the gas-phase dissociation 2-C4F8 → CF3CFCFCF2 + F (parent molecule: (E)-octafluoro-2-butene) was studied in B2GP-PLYP-D3(BJ)//ωB97X-D3(BJ) (remark: not checked against measurements), where its bond strength (BDE, 0 K) equals 4.81 eV.